Calculated properties

1. non-crystalline InGaZnO<sub>4</sub> formed by cooling at 3 kelvin per picosecond, O atom (bonded to 2 In and 2 Zn; 2.75 Å from the defect) at an O vacancy holding one H (charge +1; as H on metal; the missing O was bonded to 3 In; nearest metals In at 1.9 Å, In at 2.2 Å, In at 2.3 Å, Ga at 2.9 Å and Ga at 3.5 Å): HSE06 on r2SCAN geometries (remark: such values missed their lab check; a learned potential made the glass) ¹⁷O C_Q 4.06 MHz